Simulation summary

## LiY₄S₅ (space group I4/m)
r²SCAN results
interband ε2 (3 eV): 0.67
interband ε2 (5 eV): 4.5

## LiBaPO4 (space group P63)
r²SCAN shifted to the HSE06 gap results
refractive index at long wavelengths: 1.63
electronic permittivity: 2.67
refractive index at 589 nm: 1.65
birefringence at long wavelengths: 0.010
birefringence at 589 nm: 0.011
Abbe number: 70

## MgNiRh2N (space group P4/mmm)
r²SCAN results
colour CIELAB (L*): 80
colour CIELAB (a*): 0.00
colour CIELAB (b*): 15
colour CIELAB (C*): 15

## CrPd₄Cu (space group P4/mmm)
r²SCAN results
states at the Fermi level: 0.59 per eV per atom

## DyAuGe (space group P6₃mc)
r²SCAN results
interband ε2 (3 eV): 12
interband ε2 (5 eV): 9.4

## TiNb₅C₆ (space group C2/m)
r²SCAN results
elastic constant (C11): 577 GPa
elastic constant (C12): 156 GPa
elastic constant (C13): 180 GPa
elastic constant (C22): 580 GPa
elastic constant (C23): 180 GPa
elastic constant (C33): 553 GPa

## C₂H₂Cu₃I₂N₃ (space group P2/c)
r²SCAN+rVV10 shifted to the HSE06 gap results
onset of direct absorption at 1 per μm: 3.69 eV
calculated onset above band gap: 0.06 eV
onset of direct absorption at 10 per μm: 4.43 eV
direct absorption at 589 nm: 0.00 per μm
efficiency of an ideal solar cell 0.5 μm thick by direct absorption: 0.6 %

## Ti3Si (space group Pm-3m)
r²SCAN results
plasma frequency: 3.49 eV
rms Fermi velocity: 3.06 ×10⁵ m/s
resistivity times mean free path: 12.9 ×10⁻¹⁶ Ω m²